DFT results

KFeF3 (space group Pm-3m), Ba substituting for K, 1 in 8 | HSE06 | net spin moment of the cell 31.25 μB | largest spin moment on one atom 3.666 μB
La2Ir, (10-10) film, about 11 Å thick, with Lu for the outermost La | PBEsol+SOC | work function 3.16 eV